Computed values

crystal & case & theory & remark & segregation energy from the film's middle (negative if favorable) [eV per Zr] \\
\hline
a free-standing (001) film of 6 cation layers cut from monoclinic (P21/c) HfO2 & 2×1 cell, bare, doped with 1 Zr for Hf per 53 Å² cell, dopants in the second cation layer & LDA on r2SCAN+rVV10 geometries & the same calculation in r2SCAN+rVV10 missed its lab check & -0.024 \\